Simulation summary

GeSb$_2$Se$_4$, sheet by DFT (PBE) (remark: doubtful) => ionization potential 5.6 eV
GaIn$_4$AlS$_6$, sheet by r²SCAN+D4 (remark: doubtful) => ionization potential 6.5 eV
ordered W$_{0.5}$Mo$_{0.5}$S$_2$, sheet, +2% in-plane uniaxial strain perpendicular to the shortest lattice vector by HSE03 => ionization potential 6.1 eV
ScSbSeTe$_2$, sheet by DFT (PBEsol) (remark: doubtful) => ionization potential 5.0 eV
AsSbSe2Te, sheet by HSE03 => ionization potential 5.5 eV
MoSTe, sheet, both in-plane lattice constants changed by -1.5% by DFT (PBE) (remark: doubtful) => ionization potential 4.5 eV
Sb$_2$Te$_3$, sheet by HSE06@PBE => ionization potential 4.9 eV
Pb2SSe, sheet, +1% uniaxial strain in its plane, at right angles to a shortest lattice vector by DFT (r2SCAN) (remark: doubtful) => ionization potential 4.6 eV
SnPbO$_2$, sheet, ε$_{yy}$ = +2%, other strain components zero, y in-plane and ⊥ shortest lattice vector by hybrid DFT (HSE06) => ionization potential 5.1 eV
ZrPbBr$_6$, sheet, both in-plane lattice constants changed by +1.5% by rSCAN => ionization potential 7.4 eV
PtSn$_2$S$_4$Se$_2$, sheet, both in-plane lattice constants changed by +0.8% by HSE06@PBE => ionization potential 6.8 eV
ScTeCl, sheet, +2% biaxial strain in its plane by DFT (PBEsol) (remark: doubtful) => ionization potential 4.8 eV
BiTeI, sheet by DFT (r2SCAN) (remark: doubtful) => ionization potential 5.8 eV
Sb2SeTe2, sheet by revPBE (remark: doubtful) => ionization potential 5.0 eV
BiScSb$_2$Se$_2$Te$_4$, sheet by DFT (LDA) (remark: doubtful) => ionization potential 5.7 eV
WSe2, sheet, +1% biaxial strain in its plane by DFT (PBEsol) => ionization potential 5.2 eV
Sb$_2$Se$_3$, sheet, both in-plane lattice constants changed by +1% by hybrid DFT (HSE06) => ionization potential 5.6 eV
SnS, sheet by DFT (PBE) => ionization potential 4.4 eV
PtSnS$_4$, sheet by DFT (PBE) => ionization potential 6.1 eV
GeI$_2$, sheet by DFT (r2SCAN) => ionization potential 6.1 eV
BP, sheet by hybrid DFT (HSE06) => ionization potential 5.4 eV
Bi$_3$SbSe$_6$, sheet by DFT (PBE) => ionization potential 5.5 eV
ZrS$_2$, sheet, both in-plane lattice constants changed by +1.5% by DFT (PBE) => ionization potential 6.8 eV
SnZrS$_4$, sheet, both in-plane lattice constants changed by +0.5% by DFT (PBE) => ionization potential 6.6 eV